Calculated properties

At the DD-PBE0 on HSE06 geometries level, O on N's site next to a vacancy of B in h-BN [P63/mmc] (at the measured lattice, charge 0, spin 1, about C2v symmetry, nucleus: B with 3 N at 1.40 to 1.45 Å, 1.4 Å from the atom with the most spin, mean of 2 alike) shows an isotropic ¹¹B hyperfine coupling a of -6.38 MHz, an axial ¹¹B hyperfine coupling b (A∥ = a + 2b) of 3.57 MHz, a quadrupole coupling eQVzz/h of ¹¹B of 3.50 MHz and a net spin on the atom (in its Voronoi cell) of 0.006 electrons.